Relaxed structures from a DFT study of V on Si's site at the Si core of the Frank partial of vacancy type in SiC (P63mc)

They can include metastable forms and reference structures, such as a clean host or a free molecule. Learned potentials proposed many of the starting structures, and made any amorphous part.

The defect in the perfect supercell (C384Si383V, net moment 1 μB), relaxed in r2SCAN:
768
Lattice="15.992 -20.1532 0 15.992 20.1532 0 0 0 12.3107" pbc="T T T"
C 15.974 -18.219 0
Si 17.767 -17.641 0
C 17.769 -15.741 0
Si 15.988 -15.121 0
C 10.66 -13.227 0
C 15.991 -13.229 0
C 21.323 -13.228 0
Si 14.214 -12.597 0
Si 19.546 -12.597 0
C 8.884 -10.702 0
C 14.215 -10.702 0
C 19.546 -10.702 0
Si 10.661 -10.077 0
Si 15.992 -10.078 0
Si 21.323 -10.078 0
C 10.662 -8.189 0
C 15.992 -8.19 0
C 21.323 -8.19 0
Si 7.109 -7.559 0
Si 12.439 -7.558 0
Si 17.769 -7.559 0
Si 23.099 -7.558 0
C 7.11 -5.664 0
C 12.44 -5.664 0
C 17.769 -5.664 0
C 23.099 -5.663 0
Si 5.334 -5.041 0
Si 10.663 -5.04 0
Si 15.992 -5.04 0
Si 21.322 -5.04 0
Si 26.652 -5.039 0
C 5.336 -3.153 0
C 10.664 -3.151 0
C 15.993 -3.151 0
C 21.322 -3.151 0
C 26.652 -3.149 0
Si 3.559 -2.523 0
Si 8.888 -2.52 0
Si 14.216 -2.52 0
Si 19.545 -2.52 0
Si 24.874 -2.519 0
C 3.565 -0.627 0
C 8.889 -0.625 0
C 14.216 -0.625 0
C 19.544 -0.625 0
C 24.871 -0.625 0
C 30.103 -0.639 0
Si 5.34 -0.002 0
Si 10.665 -0.001 0
Si 15.992 -0.001 0
Si 21.32 -0.001 0
Si 26.646 0 0
C 5.334 1.887 0
C 10.663 1.887 0
C 15.992 1.887 0
C 21.321 1.888 0
C 26.65 1.888 0
Si 7.11 2.519 0
Si 12.44 2.519 0
Si 17.768 2.519 0
Si 23.098 2.519 0
Si 28.427 2.52 0
C 7.109 4.413 0
C 12.439 4.413 0
C 17.768 4.413 0
C 23.098 4.413 0
C 28.428 4.415 0
Si 5.332 5.037 0
Si 10.662 5.037 0
Si 15.992 5.037 0
Si 21.322 5.037 0
Si 26.651 5.038 0
C 10.662 6.926 0
C 15.992 6.926 0
C 21.322 6.926 0
Si 8.885 7.557 0
Si 14.215 7.557 0
Si 19.545 7.557 0
Si 24.875 7.557 0
C 8.884 9.452 0
C 14.215 9.452 0
C 19.546 9.451 0
Si 10.661 10.075 0
Si 15.992 10.075 0
Si 21.323 10.074 0
C 10.661 11.964 0
C 15.992 11.964 0
C 21.324 11.962 0
Si 12.438 12.595 0
Si 17.769 12.595 0
C 12.437 14.49 0
C 17.769 14.491 0
Si 15.992 15.117 0
C 15.993 17.02 0
Si 14.199 17.631 0
V 15.983 20.095 0.001
Si 15.097 -17.63 1.546
C 15.097 -15.733 1.545
Si 13.323 -15.113 1.541
Si 18.657 -15.117 1.539
C 13.324 -13.225 1.539
C 18.657 -13.228 1.539
Si 11.548 -12.595 1.539
Si 16.88 -12.597 1.538
C 11.549 -10.701 1.539
C 16.88 -10.702 1.539
C 22.211 -10.702 1.539
Si 7.996 -10.078 1.539
Si 13.326 -10.078 1.539
Si 18.657 -10.079 1.539
C 7.997 -8.19 1.539
C 13.327 -8.189 1.539
C 18.657 -8.19 1.539
C 23.988 -8.189 1.539
Si 9.774 -7.558 1.539
Si 15.104 -7.559 1.539
Si 20.434 -7.559 1.539
Si 25.764 -7.558 1.539
C 9.775 -5.664 1.539
C 15.104 -5.664 1.539
C 20.434 -5.664 1.539
C 25.764 -5.663 1.539
Si 7.999 -5.04 1.539
Si 13.328 -5.04 1.539
Si 18.657 -5.04 1.539
Si 23.987 -5.04 1.539
C 2.675 -3.16 1.54
C 8 -3.152 1.539
C 13.328 -3.151 1.539
C 18.657 -3.151 1.539
C 23.986 -3.151 1.539
C 29.315 -3.153 1.542
Si 6.224 -2.521 1.539
Si 11.552 -2.52 1.539
Si 16.881 -2.52 1.539
Si 22.209 -2.52 1.539
Si 27.537 -2.518 1.541
C 6.227 -0.626 1.54
C 11.552 -0.625 1.539
C 16.88 -0.625 1.539
C 22.208 -0.625 1.539
C 27.522 -0.623 1.549
Si 2.69 0 1.548
Si 8.002 -0.002 1.539
Si 13.328 -0.001 1.539
Si 18.656 -0.001 1.539
Si 23.984 -0.001 1.54
C 2.669 1.887 1.54
C 7.999 1.887 1.539
C 13.328 1.887 1.539
C 18.657 1.887 1.539
C 23.985 1.888 1.539
C 29.31 1.892 1.544
Si 4.446 2.519 1.539
Si 9.775 2.519 1.539
Si 15.104 2.519 1.539
Si 20.433 2.519 1.539
Si 25.762 2.519 1.54
C 4.443 4.413 1.539
C 9.774 4.413 1.539
C 15.104 4.413 1.539
C 20.433 4.413 1.539
C 25.763 4.414 1.539
Si 7.997 5.037 1.539
Si 13.327 5.037 1.539
Si 18.657 5.037 1.539
Si 23.986 5.037 1.539
C 7.996 6.926 1.539
C 13.327 6.926 1.539
C 18.657 6.926 1.539
C 23.987 6.926 1.539
Si 6.219 7.557 1.539
Si 11.55 7.557 1.539
Si 16.88 7.557 1.539
Si 22.21 7.557 1.539
C 11.55 9.452 1.539
C 16.88 9.452 1.539
C 22.211 9.451 1.539
Si 7.996 10.075 1.539
Si 13.327 10.075 1.539
Si 18.657 10.075 1.539
C 13.326 11.964 1.539
C 18.658 11.964 1.539
Si 15.103 12.595 1.538
Si 20.436 12.593 1.539
C 15.103 14.491 1.538
C 20.438 14.486 1.539
Si 13.325 15.112 1.54
Si 18.662 15.109 1.54
C 0.949 -0.663 1.609
Si 29.295 0.004 1.554
Si 16.893 17.62 1.556
C 15.992 -18.266 3.08
Si 17.769 -17.636 3.078
C 17.768 -15.741 3.078
Si 15.99 -15.114 3.079
C 10.66 -13.226 3.078
C 15.992 -13.226 3.079
C 21.323 -13.228 3.078
Si 14.214 -12.596 3.078
Si 19.546 -12.597 3.078
C 8.884 -10.701 3.078
C 14.215 -10.701 3.078
C 19.546 -10.702 3.078
Si 10.661 -10.078 3.078
Si 15.992 -10.078 3.078
Si 21.323 -10.078 3.078
C 10.662 -8.189 3.078
C 15.992 -8.19 3.078
C 21.322 -8.19 3.078
Si 7.109 -7.559 3.078
Si 12.439 -7.558 3.078
Si 17.769 -7.559 3.078
Si 23.099 -7.558 3.078
C 7.11 -5.664 3.078
C 12.44 -5.664 3.078
C 17.769 -5.664 3.078
C 23.099 -5.664 3.078
Si 5.334 -5.041 3.078
Si 10.663 -5.04 3.078
Si 15.992 -5.04 3.078
Si 21.322 -5.04 3.078
Si 26.652 -5.04 3.078
C 5.336 -3.153 3.079
C 10.664 -3.151 3.078
C 15.993 -3.151 3.078
C 21.322 -3.151 3.078
C 26.65 -3.151 3.079
Si 3.561 -2.521 3.079
Si 8.888 -2.52 3.078
Si 14.216 -2.52 3.078
Si 19.545 -2.52 3.078
Si 24.873 -2.52 3.079
C 3.575 -0.626 3.086
C 8.889 -0.625 3.078
C 14.216 -0.625 3.078
C 19.544 -0.625 3.078
C 24.868 -0.625 3.081
C 30.206 -0.626 3.079
Si 0.002 0 3.086
Si 5.344 -0.001 3.082
Si 10.665 -0.001 3.078
Si 15.992 -0.001 3.078
Si 21.32 -0.001 3.078
Si 26.641 0.001 3.084
C 5.335 1.888 3.078
C 10.663 1.887 3.078
C 15.992 1.887 3.078
C 21.321 1.888 3.078
C 26.647 1.889 3.08
Si 7.111 2.519 3.078
Si 12.44 2.519 3.078
Si 17.768 2.519 3.078
Si 23.097 2.519 3.078
Si 28.424 2.522 3.081
C 7.109 4.414 3.078
C 12.439 4.413 3.078
C 17.768 4.413 3.078
C 23.098 4.414 3.078
C 28.426 4.416 3.08
Si 5.331 5.037 3.078
Si 10.662 5.037 3.078
Si 15.992 5.037 3.078
Si 21.321 5.037 3.078
Si 26.65 5.039 3.079
C 10.662 6.926 3.078
C 15.992 6.926 3.078
C 21.322 6.926 3.078
Si 8.885 7.557 3.078
Si 14.215 7.557 3.078
Si 19.545 7.557 3.078
Si 24.875 7.557 3.078
C 8.884 9.451 3.078
C 14.215 9.451 3.078
C 19.546 9.451 3.078
Si 10.661 10.075 3.078
Si 15.992 10.075 3.078
Si 21.323 10.075 3.078
C 10.661 11.964 3.078
C 15.992 11.964 3.078
C 21.324 11.963 3.078
Si 12.438 12.594 3.078
Si 17.77 12.594 3.078
C 12.437 14.489 3.078
C 17.77 14.488 3.078
Si 15.991 15.109 3.081
C 15.99 16.993 3.083
Si 14.215 17.631 3.079
Si 15.102 -17.634 4.618
C 15.102 -15.739 4.617
Si 13.325 -15.115 4.617
Si 18.657 -15.117 4.616
C 13.326 -13.227 4.617
C 18.657 -13.228 4.617
Si 11.549 -12.596 4.617
Si 16.881 -12.596 4.617
C 11.55 -10.701 4.617
C 16.881 -10.701 4.617
C 22.211 -10.702 4.617
Si 7.996 -10.078 4.617
Si 13.327 -10.078 4.617
Si 18.657 -10.078 4.617
C 7.997 -8.189 4.617
C 13.327 -8.189 4.617
C 18.657 -8.19 4.617
C 23.988 -8.19 4.617
Si 9.774 -7.558 4.617
Si 15.104 -7.558 4.617
Si 20.434 -7.559 4.617
Si 25.764 -7.559 4.617
C 9.775 -5.664 4.617
C 15.104 -5.664 4.617
C 20.434 -5.664 4.617
C 25.764 -5.664 4.617
Si 7.998 -5.04 4.617
Si 13.328 -5.04 4.617
Si 18.657 -5.04 4.617
Si 23.987 -5.04 4.617
C 2.667 -3.151 4.616
C 8 -3.152 4.617
C 13.328 -3.151 4.617
C 18.657 -3.151 4.617
C 23.986 -3.151 4.617
C 29.317 -3.152 4.617
Si 6.224 -2.52 4.617
Si 11.552 -2.52 4.617
Si 16.88 -2.52 4.617
Si 22.209 -2.52 4.617
Si 27.54 -2.52 4.617
C 0.89 -0.626 4.624
C 6.229 -0.626 4.62
C 11.553 -0.625 4.616
C 16.88 -0.625 4.616
C 22.207 -0.625 4.617
C 27.539 -0.625 4.617
Si 2.67 -0.003 4.617
Si 8.003 -0.001 4.618
Si 13.329 -0.001 4.616
Si 18.656 -0.001 4.617
Si 23.982 -0.001 4.618
Si 29.316 -0.001 4.618
C 2.667 1.886 4.616
C 7.999 1.887 4.617
C 13.328 1.887 4.617
C 18.656 1.887 4.617
C 23.984 1.888 4.617
C 29.316 1.888 4.617
Si 4.444 2.518 4.617
Si 9.775 2.519 4.617
Si 15.104 2.519 4.617
Si 20.433 2.519 4.617
Si 25.76 2.52 4.618
C 4.442 4.413 4.617
C 9.774 4.413 4.617
C 15.104 4.413 4.617
C 20.433 4.413 4.617
C 25.762 4.415 4.617
Si 7.997 5.037 4.617
Si 13.327 5.037 4.617
Si 18.657 5.037 4.617
Si 23.986 5.038 4.617
C 7.996 6.926 4.617
C 13.327 6.926 4.617
C 18.657 6.926 4.617
C 23.987 6.926 4.617
Si 6.219 7.556 4.617
Si 11.55 7.557 4.617
Si 16.88 7.557 4.616
Si 22.21 7.557 4.617
C 11.55 9.451 4.617
C 16.88 9.451 4.616
C 22.211 9.451 4.617
Si 7.996 10.075 4.617
Si 13.326 10.075 4.617
Si 18.657 10.075 4.617
C 13.326 11.963 4.617
C 18.658 11.963 4.617
Si 15.103 12.593 4.617
Si 20.435 12.595 4.617
C 15.102 14.486 4.618
C 20.436 14.489 4.617
Si 13.326 15.113 4.617
Si 18.659 15.113 4.617
Si 16.881 17.632 4.618
C 15.991 -18.265 6.155
Si 17.769 -17.636 6.155
C 17.769 -15.741 6.155
Si 15.991 -15.116 6.155
C 10.66 -13.227 6.155
C 15.992 -13.227 6.155
C 21.323 -13.228 6.155
Si 14.215 -12.596 6.155
Si 19.546 -12.597 6.155
C 8.884 -10.702 6.155
C 14.215 -10.701 6.155
C 19.546 -10.702 6.155
Si 10.661 -10.078 6.155
Si 15.992 -10.078 6.155
Si 21.323 -10.078 6.155
C 10.662 -8.189 6.155
C 15.992 -8.189 6.155
C 21.322 -8.19 6.155
Si 7.108 -7.558 6.155
Si 12.439 -7.558 6.155
Si 17.769 -7.559 6.155
Si 23.099 -7.559 6.155
C 7.109 -5.664 6.155
C 12.44 -5.664 6.155
C 17.769 -5.664 6.155
C 23.099 -5.664 6.155
Si 5.332 -5.04 6.155
Si 10.663 -5.04 6.155
Si 15.993 -5.04 6.155
Si 21.322 -5.04 6.155
Si 26.652 -5.04 6.155
C 5.334 -3.151 6.155
C 10.665 -3.151 6.155
C 15.993 -3.151 6.155
C 21.321 -3.152 6.155
C 26.651 -3.151 6.155
Si 3.557 -2.52 6.155
Si 8.889 -2.52 6.155
Si 14.216 -2.52 6.155
Si 19.544 -2.52 6.155
Si 24.874 -2.52 6.155
C 3.558 -0.626 6.155
C 8.891 -0.625 6.155
C 14.216 -0.625 6.155
C 19.543 -0.625 6.155
C 24.873 -0.625 6.155
C 30.206 -0.625 6.155
Si -0.001 0 6.155
Si 5.336 -0.002 6.155
Si 10.666 -0.001 6.155
Si 15.992 -0.001 6.155
Si 21.319 -0.001 6.155
Si 26.65 -0.001 6.155
C 5.333 1.887 6.155
C 10.664 1.888 6.155
C 15.992 1.887 6.155
C 21.32 1.888 6.155
C 26.65 1.888 6.155
Si 7.11 2.518 6.155
Si 12.44 2.519 6.155
Si 17.768 2.519 6.155
Si 23.096 2.519 6.155
Si 28.428 2.519 6.155
C 7.108 4.413 6.155
C 12.439 4.413 6.155
C 17.768 4.413 6.155
C 23.097 4.414 6.155
C 28.428 4.414 6.155
Si 5.331 5.036 6.155
Si 10.662 5.037 6.155
Si 15.992 5.037 6.155
Si 21.321 5.037 6.155
Si 26.651 5.038 6.155
C 10.662 6.926 6.155
C 15.992 6.926 6.155
C 21.322 6.926 6.155
Si 8.885 7.557 6.155
Si 14.215 7.557 6.155
Si 19.545 7.557 6.155
Si 24.876 7.557 6.155
C 8.884 9.451 6.155
C 14.215 9.451 6.155
C 19.546 9.451 6.155
Si 10.661 10.075 6.155
Si 15.992 10.074 6.155
Si 21.323 10.075 6.155
C 10.661 11.964 6.155
C 15.992 11.963 6.155
C 21.323 11.964 6.155
Si 12.437 12.594 6.155
Si 17.769 12.594 6.155
C 12.437 14.489 6.155
C 17.769 14.489 6.155
Si 15.992 15.112 6.155
C 15.992 17 6.155
Si 14.215 17.633 6.155
Si 15.102 -17.634 7.693
C 15.102 -15.739 7.693
Si 13.325 -15.115 7.694
Si 18.657 -15.117 7.694
C 13.326 -13.227 7.694
C 18.657 -13.228 7.694
Si 11.549 -12.596 7.694
Si 16.881 -12.596 7.694
C 11.55 -10.701 7.694
C 16.881 -10.701 7.694
C 22.211 -10.702 7.694
Si 7.996 -10.078 7.694
Si 13.327 -10.078 7.694
Si 18.657 -10.078 7.694
C 7.997 -8.189 7.694
C 13.327 -8.189 7.694
C 18.657 -8.19 7.694
C 23.988 -8.19 7.694
Si 9.774 -7.558 7.694
Si 15.104 -7.558 7.694
Si 20.434 -7.559 7.694
Si 25.764 -7.559 7.694
C 9.775 -5.664 7.694
C 15.104 -5.664 7.694
C 20.434 -5.664 7.694
C 25.764 -5.664 7.694
Si 7.998 -5.04 7.694
Si 13.328 -5.04 7.694
Si 18.657 -5.04 7.694
Si 23.987 -5.04 7.694
C 2.667 -3.151 7.694
C 8 -3.152 7.694
C 13.328 -3.151 7.694
C 18.657 -3.151 7.694
C 23.986 -3.151 7.694
C 29.317 -3.152 7.694
Si 6.224 -2.52 7.694
Si 11.552 -2.52 7.694
Si 16.88 -2.52 7.694
Si 22.209 -2.52 7.694
Si 27.54 -2.52 7.694
C 0.89 -0.626 7.687
C 6.229 -0.626 7.691
C 11.553 -0.625 7.694
C 16.88 -0.625 7.694
C 22.207 -0.625 7.693
C 27.539 -0.625 7.693
Si 2.67 -0.003 7.694
Si 8.003 -0.001 7.693
Si 13.329 -0.001 7.694
Si 18.656 -0.001 7.694
Si 23.982 -0.001 7.692
Si 29.316 -0.001 7.692
C 2.667 1.886 7.695
C 7.999 1.887 7.694
C 13.328 1.887 7.694
C 18.656 1.887 7.694
C 23.984 1.888 7.693
C 29.316 1.888 7.694
Si 4.444 2.518 7.694
Si 9.775 2.519 7.694
Si 15.104 2.519 7.694
Si 20.432 2.519 7.694
Si 25.76 2.52 7.693
C 4.442 4.413 7.694
C 9.774 4.413 7.694
C 15.104 4.413 7.694
C 20.433 4.413 7.694
C 25.762 4.415 7.693
Si 7.997 5.037 7.694
Si 13.327 5.037 7.694
Si 18.657 5.037 7.694
Si 23.986 5.038 7.694
C 7.996 6.926 7.694
C 13.327 6.926 7.694
C 18.657 6.926 7.694
C 23.987 6.926 7.694
Si 6.219 7.556 7.694
Si 11.55 7.557 7.694
Si 16.88 7.557 7.694
Si 22.21 7.557 7.694
C 11.55 9.451 7.694
C 16.88 9.451 7.694
C 22.211 9.451 7.694
Si 7.996 10.075 7.694
Si 13.326 10.075 7.694
Si 18.657 10.075 7.694
C 13.326 11.963 7.694
C 18.658 11.963 7.694
Si 15.103 12.593 7.694
Si 20.435 12.595 7.694
C 15.102 14.486 7.693
C 20.436 14.489 7.694
Si 13.326 15.113 7.694
Si 18.659 15.113 7.694
Si 16.881 17.632 7.693
C 15.992 -18.266 9.231
Si 17.769 -17.636 9.233
C 17.768 -15.741 9.233
Si 15.99 -15.114 9.232
C 10.66 -13.226 9.233
C 15.992 -13.226 9.232
C 21.323 -13.228 9.233
Si 14.214 -12.596 9.233
Si 19.546 -12.597 9.233
C 8.884 -10.701 9.233
C 14.215 -10.701 9.233
C 19.546 -10.702 9.233
Si 10.661 -10.078 9.233
Si 15.992 -10.078 9.233
Si 21.323 -10.078 9.233
C 10.662 -8.189 9.233
C 15.992 -8.19 9.233
C 21.322 -8.19 9.233
Si 7.109 -7.559 9.233
Si 12.439 -7.558 9.233
Si 17.769 -7.559 9.233
Si 23.099 -7.558 9.233
C 7.11 -5.664 9.233
C 12.44 -5.664 9.233
C 17.769 -5.664 9.233
C 23.099 -5.664 9.233
Si 5.334 -5.041 9.233
Si 10.663 -5.04 9.233
Si 15.992 -5.04 9.233
Si 21.322 -5.04 9.233
Si 26.652 -5.04 9.232
C 5.336 -3.153 9.232
C 10.664 -3.151 9.233
C 15.993 -3.151 9.233
C 21.322 -3.151 9.233
C 26.65 -3.151 9.232
Si 3.561 -2.521 9.232
Si 8.888 -2.52 9.233
Si 14.216 -2.52 9.233
Si 19.545 -2.52 9.233
Si 24.873 -2.52 9.232
C 3.575 -0.626 9.225
C 8.889 -0.625 9.233
C 14.216 -0.625 9.233
C 19.544 -0.625 9.233
C 24.868 -0.625 9.23
C 30.206 -0.626 9.232
Si 0.002 0 9.225
Si 5.344 -0.001 9.229
Si 10.665 -0.001 9.233
Si 15.992 -0.001 9.233
Si 21.32 -0.001 9.233
Si 26.641 0.001 9.227
C 5.335 1.888 9.233
C 10.663 1.887 9.233
C 15.992 1.887 9.233
C 21.321 1.888 9.233
C 26.648 1.889 9.23
Si 7.111 2.519 9.233
Si 12.44 2.519 9.233
Si 17.768 2.519 9.233
Si 23.097 2.519 9.233
Si 28.424 2.522 9.23
C 7.109 4.414 9.233
C 12.439 4.413 9.233
C 17.768 4.413 9.233
C 23.098 4.414 9.233
C 28.426 4.416 9.231
Si 5.331 5.037 9.233
Si 10.662 5.037 9.233
Si 15.992 5.037 9.233
Si 21.321 5.037 9.233
Si 26.65 5.039 9.232
C 10.662 6.926 9.233
C 15.992 6.926 9.233
C 21.322 6.926 9.233
Si 8.885 7.557 9.233
Si 14.215 7.557 9.233
Si 19.545 7.557 9.233
Si 24.875 7.557 9.233
C 8.884 9.451 9.233
C 14.215 9.451 9.233
C 19.546 9.451 9.233
Si 10.661 10.075 9.233
Si 15.992 10.075 9.233
Si 21.323 10.075 9.233
C 10.661 11.964 9.233
C 15.992 11.964 9.233
C 21.324 11.963 9.233
Si 12.438 12.594 9.233
Si 17.77 12.594 9.233
C 12.437 14.489 9.232
C 17.77 14.488 9.233
Si 15.991 15.108 9.23
C 15.99 16.993 9.227
Si 14.215 17.631 9.232
C 0.948 -0.663 10.701
Si 15.097 -17.63 10.765
C 15.097 -15.733 10.766
Si 13.323 -15.113 10.77
Si 18.657 -15.117 10.772
C 13.324 -13.225 10.772
C 18.657 -13.228 10.772
Si 11.548 -12.595 10.772
Si 16.88 -12.597 10.772
C 11.549 -10.701 10.772
C 16.88 -10.702 10.772
C 22.211 -10.702 10.772
Si 7.996 -10.078 10.772
Si 13.326 -10.078 10.772
Si 18.657 -10.079 10.772
C 7.997 -8.19 10.772
C 13.327 -8.189 10.772
C 18.657 -8.19 10.772
C 23.988 -8.189 10.772
Si 9.774 -7.558 10.772
Si 15.104 -7.559 10.772
Si 20.434 -7.559 10.772
Si 25.764 -7.558 10.772
C 9.775 -5.664 10.772
C 15.104 -5.664 10.772
C 20.434 -5.664 10.772
C 25.764 -5.663 10.772
Si 7.999 -5.04 10.772
Si 13.328 -5.04 10.772
Si 18.657 -5.04 10.772
Si 23.987 -5.04 10.772
C 2.675 -3.16 10.771
C 8 -3.152 10.772
C 13.328 -3.151 10.772
C 18.657 -3.151 10.772
C 23.986 -3.151 10.772
C 29.315 -3.152 10.769
Si 6.224 -2.521 10.771
Si 11.552 -2.52 10.772
Si 16.881 -2.52 10.772
Si 22.209 -2.52 10.772
Si 27.537 -2.518 10.77
C 6.227 -0.626 10.771
C 11.552 -0.625 10.772
C 16.88 -0.625 10.772
C 22.208 -0.625 10.772
C 27.521 -0.623 10.762
Si 2.69 0 10.762
Si 8.002 -0.002 10.772
Si 13.328 -0.001 10.772
Si 18.656 -0.001 10.772
Si 23.984 -0.001 10.771
Si 29.295 0.004 10.757
C 2.669 1.887 10.771
C 7.999 1.887 10.772
C 13.328 1.887 10.772
C 18.657 1.887 10.772
C 23.985 1.888 10.772
C 29.31 1.892 10.767
Si 4.446 2.519 10.772
Si 9.775 2.519 10.772
Si 15.104 2.519 10.772
Si 20.433 2.519 10.772
Si 25.762 2.519 10.771
C 4.443 4.413 10.772
C 9.774 4.413 10.772
C 15.104 4.413 10.772
C 20.433 4.413 10.772
C 25.763 4.414 10.772
Si 7.997 5.037 10.772
Si 13.327 5.037 10.772
Si 18.657 5.037 10.772
Si 23.986 5.037 10.772
C 7.996 6.926 10.772
C 13.327 6.926 10.772
C 18.657 6.926 10.772
C 23.987 6.926 10.772
Si 6.219 7.557 10.772
Si 11.55 7.557 10.772
Si 16.88 7.557 10.772
Si 22.21 7.557 10.772
C 11.55 9.452 10.772
C 16.88 9.452 10.772
C 22.211 9.451 10.772
Si 7.996 10.075 10.772
Si 13.327 10.075 10.772
Si 18.657 10.075 10.772
C 13.326 11.964 10.772
C 18.658 11.964 10.772
Si 15.103 12.595 10.772
Si 20.436 12.593 10.772
C 15.103 14.491 10.772
C 20.438 14.486 10.772
Si 13.325 15.112 10.771
Si 18.662 15.109 10.771
Si 16.893 17.619 10.755
